Calculated properties

Y₂Co₂Ga (P4/mbm, no. 127), neutral V_{Y} center, 30-atom cell, from the pure elements
functional: r2SCAN meta-GGA
defect formation enthalpy ΔHf: 2.96 eV

Ba3Ti4O9 (R-3m), neutral Ba vacancy (9-fold site), 32-atom cell, from the pure elements
functional: r2SCAN+rVV10
defect formation enthalpy ΔHf: 1.84 eV